| formula | system | theory | remark | ν̃_harm [cm⁻¹] | harmonic vibrational frequency upon H-to-D isotopic substitution [cm⁻¹] |
|---|---|---|---|---|---|
| NH2/NH-terminated β-Si3N4(0001) (6.0 NH2 nm⁻², 6.0 NH nm⁻²) | band of the rock of CH3 bonded to N (the 2nd highest in wavenumber of 4 such; one mode per cell) at the reacting site after the step N-H* + SiMe2(NMe2)2 → N-SiMe2(NMe2)* + HNMe2, 1.5 nm² per periodic cell | r²SCAN+rVV10 | such values missed their lab check in r2SCAN+rVV10; the product may have lower forms | 1165 | 932 |